Simulation summary

When extra H atom at an interstitial site near the amorphous HfO₂/amorphous Al₂O₃ interface (0.8 Å into the amorphous Al2O3 from interface 2, bonded to 1 O at charge +1, bonded to 2 Hf at charge -1) is calculated with r²SCAN (remark: one site in one model; not converged with the cell's size; its depth differs with its charge; the same calculation in HSE06 missed its lab check), the (+1/-1) charge transition level above the VBM of amorphous HfO₂ is 2.56 eV.

We ran HSE06 on r²SCAN geometries on a Ga atom (neighbours O at 1.84, 1.86, 1.87 and 1.88 Å; nearest metal Ga at 3.09 Å; 3.85 Å from the defect) at an O vacancy (charge +1; the missing O was bonded to 3 Ga; nearest metals Ga at 1.7 Å, Ga at 2.7 Å, Ga at 2.7 Å, Ga at 3.2 Å and Ga at 3.3 Å) in amorphous indium gallium oxide with an atomic In:Ga ratio of 1:5 (remark: not checked against measurements; a learned potential made the glass; this method's Ga and In couplings were 30 to 70% too small in two measured radicals; the isotropic part lacks core polarization; this form is never the stable one in HSE06) and found that its isotropic average Tr(A)/3 of the ⁶⁹Ga hyperfine tensor is 35.3 MHz, its ⁶⁹Ga principal hyperfine coupling (smallest in magnitude) is 34.1 MHz, its ⁶⁹Ga hyperfine tensor eigenvalue of second-largest magnitude is 35.0 MHz and its ⁶⁹Ga hyperfine principal value (largest in magnitude) is 36.9 MHz.

When the reaction N-H* + Hf(OtBu)4 → N-Hf(OtBu)3* + tBuOH (first ligand exchange) on β-phase Si₃N₄(0001) with surface group densities of 6.0 nm⁻² (NH₂) and 6.0 nm⁻² (NH) (1.50 nm² cell) is calculated with RPBE//r²SCAN+rVV10 (remark: r2SCAN+rVV10 missed its lab check on barriers), the activation energy from the adsorbed state is 2.16 eV, the relative energy of the transition state (zero = separated reactants) is 3.06 eV, the reverse barrier height with respect to the products in their adsorbed state is 0.67 eV and the energetic span δE, max(Ej − Ei) with state j after state i, desorption included is 3.06 eV.

We ran CCSD(T)//ωB97X-D3(BJ) on cleavage of the CFBrI–Cl bond in gas-phase CFClBrI (remark: not checked against measurements) and found that its bond dissociation energy D_0 is 3.13 eV.

We ran transition-state theory on HSE06-D3(BJ)//r²SCAN+rVV10 with a ωB97M-V cluster correction on the etch step (*O)GeF3 + HCl(g) → *OH + GeClF3(g) (HCl breaking the last Ge-O back bond; once the site has reacted with 2 HF; Ge in place of the reacting Si atom; the site also has a dative bond to *OH) on hydroxylated α-cristobalite SiO₂(101) (4.9 OH/nm², single silanols) (1.63 nm² cell) (remark: r2SCAN+rVV10 missed its lab check on barriers) and found that its log10 of the reaction rate per free site in s⁻¹ from the gas phase at 1 Torr and 25 °C is -10.8, its log10 of the reaction rate per free site in s⁻¹ from the gas phase at 1 Torr and 250 °C is -5.1, its log10 of the reaction rate per free site in s⁻¹ from the gas phase at 1 Torr and 600 °C is -1.9, its log10 of the forward rate constant (s⁻¹) at 25 °C, starting from the adsorbed reactant is -7.5, its log10 of the forward rate constant (s⁻¹) at 250 °C, starting from the adsorbed reactant is 0.9 and its log10 of the forward rate constant (s⁻¹) at 600 °C, starting from the adsorbed reactant is 5.4.

When the reaction Ru(cymene)* + O* → Ru(cyclo[C(C(CH3)2)CHCHC(CH3)CHCH])* + OH* on Ru(0001) (cymene: p-cymene) is calculated with r²SCAN+rVV10//rev-vdW-DF2 (remark: this method puts whole depositions too far uphill), the reaction energy E_rxn, non-interacting separate adsorbates is 0.14 eV.

We ran ωB97M-V//ωB97X-D3(BJ) on the ionizing electron–Ir(PH₃) collision yielding PH₃⁺ + Ir + 2e in the gas phase (remark: not checked against measurements; includes a large, rough spin-orbit shift) and found that its Eth (thermochemical, 0 K) is 11.80 eV.

We ran r²SCAN+rVV10 on r²SCAN geometries on Mg_i in amorphous Si₂N₂O (Fermi level at mid-gap) (remark: not checked against measurements; a learned potential made the glass; no lower charge was tried; the guest binds to a flaw of the glass in some cells) and found that its most stable charge state is 0.00 e.

When B at the coincidence interface of Mo(110) with TiN(001) (one solute atom per 0.84 nm², matched at 12:10 surface cells, rotated by 26.2°, TiN strained by -1.9% and -4.1%) is calculated with GGA-PBEsol (remark: not checked against measurements; an idealized interface, with no sites tried inside the TiN), the min E_seg vs. interstitial solute in bulk Mo (E_seg < 0: segregation favored) is -4.05 eV.

When the etch step CHF3(g) → CF2 (near the surface, with no covalent bond to it) + F (on 1 Sn) + H (on 1 O) (CHF3 breaking its C-F bond) on pristine rutile SnO₂(110) (1.29 nm² cell) is calculated with rev-vdW-DF2//r²SCAN+rVV10 (remark: not checked against measurements; sensitive to the slab's thickness), the adsorption energy E_ads before reaction (negative = exothermic) is -0.56 eV.

We ran ωB97M-V/SMD//B3LYP-D4 on Si–O bond cleavage in Si(OSiH₃)₂(OCH₃)-OSiH₃ (a cluster model of SiO₂) by HF in aqueous solution (3 further explicit waters, etchant at 1 mol/L, associative path) (remark: this method missed its lab check) and found that its G_rel of the reactant complex (RC) at 25 °C, with the infinitely separated reactants set to zero is 30.1 kJ/mol, its Gibbs free energy difference ΔG at 25 °C of transition state 1 (Si-F formation accompanied by H transfer) with respect to the sum of the isolated reactants is 65.6 kJ/mol, its free-energy difference at 25 °C (first intermediate, an adduct, minus separated reactants) is 51.8 kJ/mol, its ΔG(separated reactants → adduct Int2) at 25 °C is 44.7 kJ/mol and its G_rel of the product complex (25 °C, reference: infinitely separated reactants) is 27.4 kJ/mol.

When a free-standing (110) film of 6 cation layers cut from anatase (I41/amd) TiO2 (bare) is calculated with r²SCAN+rVV10 (remark: not checked against measurements), the mean QTAIM charge of the cations in cation plane 1 from the surface (top and bottom averaged) is 2.21 e, the mean QTAIM charge of the cations in cation plane 2 from the surface (top and bottom averaged) is 2.28 e and the mean QTAIM charge of the cations in cation plane 3 from the surface (top and bottom averaged) is 2.34 e.

When the gas-phase ion-pair dissociation e⁻ + RuHF → RuH⁺ + F⁻ + e⁻ is calculated with PBE0-D3(BJ)//ωB97X-D3(BJ) (remark: not checked against measurements; a ground state's spin is unsure), the Eth (thermochemical, 0 K) is 9.35 eV.

When the reaction N-H* + Ge2H6 → N-GeH2(GeH3)* + H2 on amorphous Si2N2O with 1.7 NH2, 3.4 OH and 3.4 NH per nm² (1.18 nm² cell) is calculated with optB88-vdW//r²SCAN+rVV10 (remark: not checked against measurements; its edge-sharing tetrahedra may be unusually reactive; one patch of a glass that a learned potential made; the slab has a lower form), the energy of the adsorbed products relative to the separated reactants is -0.14 eV and the reaction energy between isolated reactants and isolated products is -0.16 eV.

We ran B2GP-PLYP-D3(BJ)//ωB97X-D3(BJ) on the gas-phase dissociative electron attachment e⁻ + BrCN → CBr⁻ + N (parent molecule: cyanogen bromide) (remark: not checked against measurements) and found that its Eth (thermochemical, 0 K) is 6.60 eV.

We ran LAK on r²SCAN geometries on an O atom (bonded to 1 In, 1 Ga and 1 Zn; 3.40 Å from the defect) at interstitial H (charge -1; as a hydroxyl; nearest metals In at 2.6 Å, In at 2.7 Å, In at 2.9 Å, Ga at 3.1 Å and In at 3.3 Å) in amorphous InGaZnO4 of low density (5.53 g/cm³) (remark: such values missed their lab check; a learned potential made the glass; metals trap two of the electrons, and in HSE06 such forms are almost never as stable as charge +1) and found that its ¹⁷O quadrupolar coupling constant C_Q is -4.87 MHz.

We ran r²SCAN+rVV10 on an inhibitor layer of HCOOH (bound by HCOOH → CHO2* + ½ H2) on bare Mo(110) slab (1.54 nm² cell, 0.7 molecules per nm²) and found that its fraction of surface area covered by the molecules' vdW spheres is 0.10, its D_max of the openings in the layer is 10.7 Å and its average elevation of the molecules' outermost atoms above the surface is 2.8 Å.

When the gas-phase ion-pair dissociation e⁻ + GeCl₂I₂ → GeClI₂⁺ + Cl⁻ + e⁻ is calculated with CCSD(T)//ωB97X-D3(BJ) (remark: not checked against measurements), the Eth (thermochemical, 0 K) is 7.87 eV.

We ran RPBE//r²SCAN+rVV10 on the removal of one surface atom as HfCl4(g) on initially bare a-HfO₂ with 15.1 HCl adsorbed per nm² (1.20 nm² cell) (remark: not checked against measurements; a rebuilt layer, which a real surface needn't reach; an upper bound; one patch of a glass that a learned potential made) and found that its removal energy at the easiest site found, with any ligands taken from the surface is -0.31 eV.

When zirconium vacancy defect in the amorphous phase of ZrB₂ (mean over sites) is calculated with r²SCAN (remark: not checked against measurements; a learned potential made the glass; sites were chosen for an easy hop of the host's atom), the ΔE‡ for a neighboring Zr atom hopping into the vacancy is 1.29 eV.

We ran rev-vdW-DF2 on H diffusion toward the bulk at the Rh(111) surface (1.8 H atoms/nm², from its most stable site up to 2.15 Å deep to that 2.15 to 4.3 Å deep) and found that its overall energy barrier without zero-point correction is 0.59 eV, its change in the energy barrier on including zero-point energy is 0.05 eV and its frequency factor at 300 °C is 8e+12 s⁻¹.

When Si2H6 adsorbed on Ni/Si-terminated NiSi(111) precovered with 1.9 acac per nm² (1.54 nm² cell, acac: acetylacetonate) is calculated with rev-vdW-DF2 (remark: this method missed its lab check on clean surfaces), the Ead (negative = bound) is -0.46 eV.

We ran r²SCAN-D4//ωB97X-D3(BJ) on the gas-phase ion-pair formation e⁻ + IrF5 → IrF4⁺ + F⁻ + e⁻ (remark: not checked against measurements; a ground state's spin is unsure) and found that its Eth (thermochemical, 0 K) is 10.50 eV.

We ran PBEsol ΔSCF on r²SCAN+rVV10 geometries on a surface O atom (bonded to 3 Ti; accepting an H bond from N; 0.1 Å below the adsorbate-free surface's top heavy atom) beside intact adsorbed NMe3 on TiN(111) with a mixed O/OH termination (O:OH = 2:1) filling all sites of the next N layer (coverage 1.08 per nm²) (remark: its lab check passed, but had no case like this; an idealized termination; the hole is probably overscreened in this small cell) and found that its O 1s BE (vs. EF, one-point calibration to experiment) is 530.76 eV.

We ran HSE on a complex of Cu replacing Zn and N replacing O in ZnO (charge +2, spin 1, about Cs symmetry, nucleus: O with 4 Zn at 1.92 to 2.02 Å, 3.93 Å from the atom with the most spin) and found that its ¹⁷O quadrupole coupling constant is -0.47 MHz, its EFG asymmetry (Vxx − Vyy)/Vzz is 0.28 and its spin-up minus spin-down electron count in the atom's Voronoi cell is 0.000 electrons.

We ran LAK on r²SCAN geometries on an O atom (bonded to 3 In; to 3 In and 1 Zn without the defect; 2.67 Å from the defect) at interstitial H (charge -1; as H on metal; nearest metals In at 1.9 Å, In at 2.0 Å, In at 2.7 Å, In at 2.9 Å and In at 3.4 Å) in amorphous indium zinc oxide with an atomic In:Zn ratio of 5:1 (remark: such values missed their lab check; a learned potential made the glass; usually not the lowest form at this charge; includes a lasting rearrangement of the glass; the sign means little, as η is near 1) and found that its ¹⁷O quadrupolar coupling constant C_Q is -3.94 MHz.

When a complex of Bi at a substitutional site and N at a substitutional site in Si (charge 0, C3v symmetry, local vibrational mode: the only one, 2-fold degenerate) is calculated with PBEsol at r²SCAN's lattice, the harmonic vibrational frequency (64-site supercell, single k-point) is 678 cm-1.

When a cubic ZrO₂ (111) slab model (space group P4̄3m, 8 cation layers, no substrate) (bare, held to its symmetry) is calculated with r²SCAN+rVV10 (remark: not checked against measurements; keeps its phase only while its symmetry is held), the interlayer spacing between cation layers 1 and 2 (numbered from the surface with the higher vacuum level) is 2.899 Å, the interlayer spacing between cation layers 2 and 3 (numbered from the surface with the higher vacuum level) is 2.949 Å, the interlayer spacing between cation layers 3 and 4 (numbered from the surface with the higher vacuum level) is 2.945 Å, the interlayer spacing between cation layers 4 and 5 (numbered from the surface with the higher vacuum level) is 2.947 Å, the interlayer spacing between cation layers 5 and 6 (numbered from the surface with the higher vacuum level) is 2.945 Å and the interlayer spacing between cation layers 6 and 7 (numbered from the surface with the higher vacuum level) is 2.950 Å.

We ran HSE on one F atom replacing one O atom in amorphous Ga-Zn oxide (Ga:Zn atomic ratio 1:2) (at an O site originally bonded to Ga at 1.89 Å, Zn at 1.96 Å, Zn at 2.01 Å, Zn at 2.02 Å, Fermi level at the conduction band minimum, against ½F2 and ½O2) (remark: a learned potential made the glass; not checked against measurements; one site in one model; the ion has left its site, so it's more like an interstitial near a neutral vacancy) and found that its formation energy in charge state -1 is 0.28 eV.

When the gas-phase DEA channel GeCl₃(OSiH₃) + e⁻ → GeCl₃⁻ + SiH₃O is calculated with ωB97M-V//ωB97X-D3(BJ) (remark: not checked against measurements), the Eth (thermochemical, 0 K) is 0.40 eV.

We ran HSE06 ΔSCF on r²SCAN+rVV10 geometries on a Cl atom (bonded to Si; accepting an H bond from O) of intact adsorbed SiH2Cl2 on amorphous Al₂O₃ surface at a coverage of 7.2 OH per nm² (coverage 0.90 per nm²) (remark: not checked against measurements; one small patch, and a learned potential made the glass; the surface is metastable, as it has a lower form; a bond of the surface opens) and found that its EB(Cl 2p3/2) − EB(Cl 2p3/2, Cl bonded to Si in SiH₂Cl₂ gas) is -1.61 eV.

We ran DD-RSH-CAM on Ru replacing Mo in 2H-MoSe₂ and found that its spectral width of the emission at T = 300 K (e⁻ capture, initial q = +1) is 0.23 eV.